1. MoOCl on Si-terminated Mo<sub>3</sub>Si(110): RPBE//rev-vdW-DF2 (remark: the same calculation in rev-vdW-DF2 missed its lab check) binding energy to the surface (negative if bound) -3.94 eV, ΔE<sub>form</sub> (ref. Mo(s), HCl(g), H<sub>2</sub>O(g), H<sub>2</sub>(g)) -1.19 eV
2. (CH3)2NNH2 on the (111) surface of rhodium: rev-vdW-DF2 closest N(ads)–Rh(surf) contact 2.12 angstrom, C–N bond length in the adsorbate 1.48 angstrom, N–N bond distance in the adsorbate 1.49 angstrom
3. Ru/Co(0001) (single Ru adatom, 0.25 ML C): RPBE (remark: the same calculation in r2SCAN+rVV10 missed its lab check on metal adatoms; the added element's arrangement is assumed; one such structure, met by chance) E<sub>ads</sub> (free-atom reference) after it has entered or rearranged the surface -6.490 eV
4. [Ga(H<sub>2</sub>P<sub>2</sub>O<sub>7</sub>)(H<sub>2</sub>O)<sub>4</sub>]⁺ in aqueous solution, octahedral, singlet, ligand bound by 2 phosphoryl O, protonated at phosphoryl O ×2; ligand, in any protonation state: pyrophosphate: B3LYP-D4/C-PCM with no outer waters shortest bond length from Ga to the ligand's phosphoryl O 1.929 Å, longest bond length from Ga to the ligand's phosphoryl O 1.941 Å, shortest Ga–OH2 bond length 2.018 angstrom, max. gallium–water bond length r(Ga–O<sub>w</sub>) 2.035 angstrom